Computed values

crystal; functional; remark; mh* (harmonic average over directions) [m0]
pyrite-type RuS2; GLLB-SC; doubtful; 1.057